We ran PBE on Co$_3$Pd(1 0 0) [Imm2, no. 44] (film 6.4 angstroms in thickness) and found that its total magnetic moment per atom is 1.47 μ_B/atom.
We ran TASK on BaCa$_2$Mo$_2$O$_{12}$Sr$_3$ [P$\bar{4}$m2, no. 115] (remark: doubtful) and found that its directional harmonic mean hole mass ⟨1/m$_h$*⟩⁻¹ is 1.309 m0.
When a sheet of 1T-Cl$_2$Fe [P$\bar{3}$m1, no. 164] (1 monolayer) is calculated with LDA (VWN), the calculated bandgap is 0.00 eV.
When neutral Li in an interstitial position in galena (PbS) (32-site supercell, μ_Pb at the Pb-rich limit) is calculated with PBEsol (remark: doubtful: it includes the strain energy of another functional's geometry), the defect formation enthalpy ΔH$_f$ is -0.64 eV.
When Al$_4$CuNi$_3$ [Im$\bar{3}$m, no. 229] is calculated with MACE-MPA-0 (machine-learned potential), the cell volume per atom is 12.2 A^3/atom.
We ran LDA on MnIrSi [Pnma] and found that its total magnetic moment per atom is 0.97 μ_B/atom.
When AlAs$_2$GaIn$_2$Sb$_2$ [Pmm2, no. 25] is calculated with PBEsol, the ΔH$_f$ is -0.15 eV/atom.
We ran PBE+D3(BJ) on the neutral P vacancy in AlB$_2$N$_2$P [Cm, no. 8] (supercell size: 36 atoms, reference: pure elements) and found that its defect formation enthalpy ΔH$_f$ is 3.08 eV.